- cubic Al8SbAs7 (#216), point defect Au_Al, ordered alloy, 16e Wyckoff site, mixed As3Sb1 coordination shell, average bond length 2.49 Å: DD-RSH-CAM (remark: this charge state isn't settled) nearest-neighbour distance d_NN of Au (neighbour: As), charge -2 2.49 Å, distance of the Au atom from the lattice site, charge -2 0.41 Å